Crystal, Case, Method, Remark, Single-point removal energy of neutral HfCl with no geometry optimization [eV]
"rearranged form of bare monoclinic HfO2(001), then modified (added HCl: 2.8 per nm²)", "recoil ejection of HfCl from the surface, recoil group: whole HfCl, direction: outward normal, Hf-O bonds to surface: 5, depth of group's Hf below highest atom: 2.05 Å, cell: 1.06 nm², temperature: 0 K", r2SCAN+rVV10 on r2SCAN geometries, not checked against measurements, 20.17